Computed values

Formula, System, Functional, Remark, Result
the reaction RhF* → Rh* + F* on Rh(111) precovered with 15.9 Si per nm², 1.01 nm² cell, rev-vdW-DF2, this method puts whole depositions too far uphill, reaction energy for separately adsorbed reactants and products -0.66 eV
clean AlN(0001)-(2×2) surface with Al adatoms, "reaction Al(CH3)3(g) → Al(CH3)2* + CH3* (dissociative adsorption; Al(CH3)2 goes to the Al rest atom and CH3 to the Al adatom) at an adatom and the nearest rest atom (bare Al and bare Al), slab area 1.00 nm² per cell", rev-vdW-DF2//r2SCAN+rVV10, not checked against measurements, reaction energy ΔE (separated reactants → product) -2.40 eV
bare Si(100) in the p(2×2) buckled-dimer reconstruction, "reaction Si2H6 → SiH3* + SiH3*, simulation cell cross-section 1.18 nm²", HSE06-D3(BJ)//r2SCAN+rVV10, not checked against measurements, ΔE_r for forming the adsorbed products from the non-interacting reactants -2.75 eV
AlF(a) → Al(a) + F(a) dissociation step on the Mo(321) facet, -, RPBE//rev-vdW-DF2, this method puts whole depositions too far uphill, reaction energy for separately adsorbed reactants and products -0.07 eV
the reaction Ta(CH3O)3(NH)* → Ta(CH3O)3N* + H* on N-terminated ε-TaN(10-11), -, optB88-vdW//rev-vdW-DF2, this method puts whole depositions too far uphill, reaction energy for separately adsorbed reactants and products -0.90 eV
bond-breaking step that turns adsorbed AlCl2F into adsorbed AlClF plus chlorine adatom on Al/Rh-terminated RhAl(110), -, rev-vdW-DF2, this method puts whole depositions too far uphill, reaction energy for separately adsorbed reactants and products -0.12 eV
the reaction Co(CH3NC(CH3)NCH2)(Me-amd)* → Co(Me-amd)* + CH3NC(CH3)NCH2* on Al/Co-terminated CoAl(110), "Me-amd: N,N'-dimethylacetamidinate", optB88-vdW//rev-vdW-DF2, this method puts whole depositions too far uphill, reaction energy for separately adsorbed reactants and products -0.27 eV
surface reaction Al(CH3)ClI_ads → AlClI_ads + CH3_ads at the Al/Sc-terminated (111) surface of Al3Sc, -, RPBE//rev-vdW-DF2, this method puts whole depositions too far uphill, reaction energy for separately adsorbed reactants and products 0.43 eV
reaction Si(CH3)2(N(C(CH3)(NCH3))(CH3))* → Si(CH3)(N(C(CH3)(NCH3))(CH3))* + CH3* on Ni(111), -, r2SCAN+rVV10//rev-vdW-DF2, not checked against measurements, reaction energy for separately adsorbed reactants and products -0.04 eV
"hydroxylated monoclinic ZrO2(-111), with 4.5 bridging OH per nm²", "reaction O-H* + Ru(EtCp)2 → O-Ru(EtCp)* + EtCpH (Ru(EtCp)2 = bis(ethylcyclopentadienyl)ruthenium) at a full inhibitor layer of acetylacetone (enol) (bound by Hacac + OH* → C5H7O2* + H2O; 3.0 per nm²), less one molecule per cell,, 1.33 nm² cell", ωB97M-V//r2SCAN+rVV10, not checked against measurements; the reference layer relaxed to a lower form, ΔE_r for forming the adsorbed products from the non-interacting reactants 1.18 eV; energy of the separated products relative to the separated reactants 1.27 eV
elementary step HCOOH* + * → HCOO* + H* on Ru(10-11), -, r2SCAN+rVV10//rev-vdW-DF2, not checked against measurements, reaction energy for separately adsorbed reactants and products -1.08 eV
Mo(NH)Br4* dissociation to Mo(NH)Br3* and Br* on the Mo/N termination of β-Mo2N(001), -, rev-vdW-DF2, this method puts whole depositions too far uphill; the program warned about an electronic state, reaction energy for separately adsorbed reactants and products -0.90 eV
"cleavage of chlorine from surface-bound SiBr2Cl, with SiBr2 and Cl both staying adsorbed, on C54-TiSi2(111) terminated by silicon", -, RPBE//rev-vdW-DF2, not checked against measurements, reaction energy for separately adsorbed reactants and products 0.06 eV
H2O + Cl → HCl + OH reaction with all species adsorbed on Al/Ir-terminated IrAl(110), -, optB88-vdW//rev-vdW-DF2, not checked against measurements, reaction energy for separately adsorbed reactants and products 0.72 eV
"hydroxylated monoclinic HfO2(-111) surface with terminal and bridging OH densities of 2.3 and 2.3 nm⁻², respectively", "reaction O-H* + O-HfCl3* → (O)2HfCl2* + HCl (later ligand exchange; following O-H* + HfCl4 → O-HfCl3* + HCl; the grafted Hf is bonded to two O and one OH of the surface), periodic surface cell, 1.31 nm²", rev-vdW-DF2//r2SCAN+rVV10, not checked against measurements, "reaction energy with products at infinite separation 1.78 eV; E_rxn, adsorbed final state, no desorption 1.38 eV; desorption energy of the gaseous product 0.40 eV"
dissociation of adsorbed CH2CO into adsorbed CH2 and CO on the Si-terminated CoSi2(111) surface, -, optB88-vdW//rev-vdW-DF2, not checked against measurements, reaction energy for separately adsorbed reactants and products -0.15 eV
pristine W(110), "reaction Mo(CO)6 → Mo(CO)5* + CO* at a full inhibitor layer of pyrrole (bound by pyrrole → C4H4N* + ½ H2; 4.7 per nm²), simulation cell cross-section 1.48 nm²", optB88-vdW//r2SCAN+rVV10, "not checked against measurements; the inhibitors move aside, over an unknown barrier", ΔE_r for forming the adsorbed products from the non-interacting reactants -0.64 eV
elementary step SiCl2(CH3)2* + * → SiCl(CH3)2* + Cl* on Cu(111), -, optB88-vdW//rev-vdW-DF2, not checked against measurements, reaction energy for separately adsorbed reactants and products -0.24 eV
Si0.5Ge0.5(100) (2×1) reconstruction with one F on each atom of the dimers, "etch step (*Ge)SiF3 + HF(g) → *GeH + SiF4(g) (HF breaking the last Si-Ge back bond; once the site has reacted with 2 F2), bonded neighbors of one Si in the initial state: F (1.56 Å), F (1.59 Å), F (1.59 Å), Ge (2.36 Å), lateral cell area 1.22 nm²", rev-vdW-DF2//r2SCAN+rVV10, not checked against measurements; one random arrangement of the alloy; other bonds change too, "net reaction energy including product desorption, relative to the separated reactants -1.09 eV; energy of the adsorbed product state with respect to the separated reactants -1.43 eV; product desorption energy 0.34 eV"
the reaction Ti(NH3)Cl3* → Ti(HCl)(NH2)Cl2* on N/Ti-terminated TiN(100), -, rev-vdW-DF2, this method puts whole depositions too far uphill, reaction energy for separately adsorbed reactants and products 1.31 eV
SiO2(101) surface in the α-cristobalite phase with a silanol number of 4.9 OH/nm² (single silanols), "etch step (*O)3HfF + HF(g) + H2O(g) → (*O)2HfF2···*OH + H2O(g) (HF adding across the Hf-O back bond, with H2O as the proton's relay; Hf in place of the reacting Si atom), supercell cross-section 1.63 nm²", HSE06-D3(BJ)//r2SCAN+rVV10, not checked against measurements, energy of the separated products relative to the separated reactants -0.89 eV; net energy change from separated reactants to separated products at the best site located -1.23 eV; energy change on forming the adsorbed products from the separated reactants -1.72 eV
the reaction Al(N(CH3)2)* + H* → Al* + HN(CH3)2* on Al-terminated Al3Ta(110), -, r2SCAN+rVV10//rev-vdW-DF2, this method puts whole depositions too far uphill, reaction energy for separately adsorbed reactants and products -0.38 eV
"hydroxylated α-Al2O3 substrate, (0001) face, bridging OH site density 15.3 nm⁻²", "reaction O-H* + O-WF5* → (O)2WF4* + HF (later ligand exchange; following O-H* + WF6 → O-WF5* + HF; the grafted W is bonded to one O of the surface), periodic surface cell, 1.37 nm²", ωB97M-V//r2SCAN+rVV10, not checked against measurements, "reaction energy with products at infinite separation 0.36 eV; E_rxn, adsorbed final state, no desorption -0.32 eV; desorption energy of the gaseous product 0.68 eV"
reaction Al(N(CH3)2)(acac)* → Al(acac)* + N(CH3)2* on Al-terminated RuAl(100), acac: acetylacetonate, rev-vdW-DF2, this method puts whole depositions too far uphill, reaction energy for separately adsorbed reactants and products 0.91 eV